{"formula": "anatase TiO₂ co-doped with 1 Ga and 1 V on Ti sites per 16 formula units", "case": "relaxed to zero stress, lowest-energy configuration sampled, SG P1, axes as in ideal anatase, a ≤ b", "xc": "PBEsol on r²SCAN+rVV10 geometries", "remark": "not checked against measurements", "mean Born effective charge of Ga along a [e]": 3.93, "mean Born effective charge of Ga along b [e]": 3.79, "mean Born effective charge of Ga along c [e]": 3.94, "mean Born effective charge of O along a [e]": -3.17, "mean Born effective charge of O along b [e]": -3.10, "mean Born effective charge of O along c [e]": -2.80}